Simulation summary

r2SCAN+rVV10 gives ordered NaHg₀.₅Cd₀.₅Br₃ in R3 a density of states effective mass for electrons of 0.38 m₀, an electron effective density of states (Nc) at 300 K of 5.8e+18 per cm³, an E_CB2 − E_CB1 of 3.33 eV, an effective mass of holes of 2.1 m₀, a hole density-of-states effective mass of 8.8 m₀ and a N_V (300 K) of 6.5e+20 per cm³.
r2SCAN+rVV10 predicts that Tl3Y2USe6 in C2/m has an absolute local spin moment on U including SOC of 2.47 μB.
r2SCAN + spin-orbit coupling gives PbAlCl5 in C2/c a valence-band spin splitting of 0.00 meV, an α (VB spin splitting) of 0.00 eV Å, a conduction-band spin splitting of 0.00 meV and a conduction-band spin-splitting coefficient α of 0.00 eV Å.
r²SCAN gives In₂CuPd₄Y in R-3m a reflectivity (450 nm) of 40 %, a reflectivity (550 nm) of 49 %, a reflectivity (633 nm) of 61 % and a reflectivity (650 nm) of 63 %.
r2SCAN+U+rVV10 shifted to the HSE06 gap predicts that Al₂MnI₂Br₆ in C2/m has a direct absorption onset at α = 1 μm⁻¹ of 4.65 eV, a calculated absorption threshold measured from the band-gap energy of 0.23 eV, a direct absorption onset at α = 10 μm⁻¹ of 5.20 eV, a direct contribution to the absorption coefficient at 589 nm of 0.00 per μm and a theoretical maximum power conversion efficiency of a 0.5 μm thick solar cell from direct absorption of 0.0 %.
r²SCAN predicts that HfRhKS₃ in P2₁/m has a minimum Rh–S interatomic distance of 2.31 Å, a minimum Hf–S interatomic distance of 2.50 Å and a minimum K–S interatomic distance of 3.14 Å.
r²SCAN gives BaIrO3 in P63/mmc an unscreened Drude plasma frequency ħω_p of 2.79 eV, a minimum unscreened ħω_p over polarizations of 0.85 eV, a first (lowest) plasmon energy of 1.92 eV, an interband absorption edge of 3.55 eV, a photon-energy span of the clear window above the plasmon of 1.63 eV and an α_s (opaque sample) of 72 %.
r2SCAN+rVV10 predicts that Li₂Sn(OH)₆·2H₂O in P2₁/c has a slope of E_g versus pressure of 79.3 meV/GPa, a calculated hydrostatic deformation potential of the gap (dE_g/dlnV) of -3.85 eV, a calculated derivative of the smallest direct gap with respect to ln V of -4.00 eV and a bulk modulus (K) of 48.5 GPa.
r²SCAN gives type-V clathrate Si a G-modulus of 49.9 GPa, a tensile modulus of 125 GPa, a lateral contraction ratio ν of 0.25, a theoretical density of 2.00 g/cm^3, a bulk modulus (K) of 82.3 GPa and a universal anisotropy of 0.00. Measurements on Si (Fd-3m) find a shear modulus of 68.1 GPa (treated as isotropic solid), a Young's modulus of 162 GPa and a bulk modulus of 99 GPa (experimental reference value). Measurements on Si (cubic, Fd-3m) find a density of 2.328 g/cm³ (300 K). Measurements on Si (diamond, Fd-3m) find a Poisson's ratio of 0.22 (single crystal).
r²SCAN predicts that YO in Fddd has an E_f of -3.1 eV/atom.
r²SCAN gives Zn₂Mg₆Ca in P4/mmm a (ρλ)_max (worst transport axis) of 11.0 ×10⁻¹⁶ Ω m².
r2SCAN+rVV10 predicts that 3R-Ta2CS2 in R-3m has an ε_1 at 633 nm of 6.3 and an ε″(633 nm) of 2.6.
r2SCAN+U gives MgNiTiO(PO4)2 in Pnma an effective mass of electrons of 14.00 m₀.
r2SCAN+rVV10 gives UK₂Sb₂Se₆ in C2/m an absolute local spin moment on U including SOC of 1.85 μB.
HSE gives YWN3 in C2/m a calculated E_g (direct) of 1.58 eV, a calculated SOC-corrected band gap of 1.39 eV and a calculated smallest direct gap including spin–orbit coupling (SOC) of 1.57 eV.
r2SCAN+U shifted to the HSE06 gap predicts that FeTl₂P₂O₆ in C2/m has a n (λ = 589 nm, E at 19° to c) of 2.08, a refractive index for 589 nm light polarised parallel to the b-axis of 2.09 and a refractive index at 589 nm in a direction 13° from the a axis of 2.11.
r2SCAN+rVV10 gives Bi₅SnCa₂ in Cmmm a mean Ca Bader volume of 15.2 Å³, a mean Sn Bader volume of 31.6 Å³ and a mean Bi Bader volume of 34.9 Å³.
r²SCAN gives Ga₇Ag₃ in C2/m a partial DOS of Ag 4d states at E_F per eV and Ag atom of 0.062, a partial DOS of Ga 4s states at E_F per eV and Ga atom of 0.10 and a partial DOS of Ga 4p states at E_F per eV and Ga atom of 0.28.
r²SCAN predicts that MnCuK₂S₄ in Fddd has an E_above_hull of 17 meV atom⁻¹, an energy of cohesion of 3.52 eV/atom and a theoretical density of 2.78 g/cm^3.
r²SCAN gives Ir₂Sc₂O₇ in Fd-3m a G-modulus of 98.8 GPa, a tensile modulus of 259 GPa, a lateral contraction ratio ν of 0.31, a theoretical density of 8.14 g/cm^3, a bulk modulus (K) of 228 GPa and a universal anisotropy of 0.14.
r²SCAN predicts that Ga₂AuPtSr in P4/nmm (remark: elastically unstable) has a C11 of 107 GPa, a C12 of 41.6 GPa, a C13 of 88.5 GPa, a C33 of 108 GPa, a C44 of 36.2 GPa and a C66 of -5.8 GPa.
r²SCAN predicts that Pt₆IrCo₅ in Immm has an E_f of -0.1 eV/atom.
r2SCAN+rVV10 predicts that SnCd₂Cs₂Te₄ in C2/m has a zz component of the Sn electric-field-gradient tensor in its principal axis system of 10.5 ×10²¹ V/m² and an EFG asymmetry (Sn) of 0.02.
r2SCAN+U gives GeWO₄ in C2/c an average volume per atom of 13 Å³ per atom.
r²SCAN predicts that TlTh₂H₄ in I4/mcm has a distance between nearest hydrogen atoms of 1.99 Å, a minimum Th–H interatomic distance of 2.34 Å and a minimum Tl–H interatomic distance of 3.13 Å.
r2SCAN+rVV10 predicts that Ag5AlCl8 in I-4m2 has a zz component of the Al electric-field-gradient tensor in its principal axis system of 0.99 ×10²¹ V/m², an EFG asymmetry (Al) of 0.00, an absolute value of eQV_zz/h at the aluminum nucleus of 3.50 MHz and a highest ν_NQR(Al) of 1.05 MHz.
r²SCAN predicts that Ag₄ZrMg₃ in P4/mmm has an ε_1 at 633 nm of -5.6 and an ε″(633 nm) of 11.
r²SCAN gives In₄Pd₂YLa in Amm2 a partial DOS of La 5d states at E_F per eV and La atom of 1.01, a partial DOS of La 4f states at E_F per eV and La atom of 0.060, a partial DOS of Y 4d states at E_F per eV and Y atom of 0.99, a partial DOS of Pd 4d states at E_F per eV and Pd atom of 0.14, a partial DOS of In 5s states at E_F per eV and In atom of 0.055 and a partial DOS of In 5p states at E_F per eV and In atom of 0.44.
r²SCAN gives ScCoSn4 in I4/mcm a minimum Co–Sn interatomic distance of 2.73 Å and a minimum Sc–Sn interatomic distance of 3.03 Å.
r²SCAN predicts that Ag₄TeO₅ in C2/c has a mean Ag Bader volume of 17.5 Å³, a mean Te Bader volume of 8.9 Å³ and a mean O Bader volume of 11.6 Å³.
r2SCAN+rVV10 predicts that Sr2GaBiSb in Pmmn has a zz component of the Sr electric-field-gradient tensor in its principal axis system of 0.82 ×10²¹ V/m², an EFG asymmetry (Sr) of 0.43, an absolute value of eQV_zz/h at the strontium nucleus of 6.02 MHz, a highest ν_NQR(Sr) of 0.988 MHz, a zz component of the Ga electric-field-gradient tensor in its principal axis system of 8.38 ×10²¹ V/m² and an EFG asymmetry (Ga) of 0.82.
r²SCAN gives Ga₂InCa₂ in Cmmm an In 5s orbital occupancy per atom of 1.4, an occupied In 5s band center relative to the Fermi level of -5.26 eV, an In 5p orbital occupancy per atom of 2.6, an occupied In 5p band center relative to the Fermi level of -1.75 eV, a Ga 4s orbital occupancy per atom of 1.3 and an occupied Ga 4s band center relative to the Fermi level of -6.42 eV.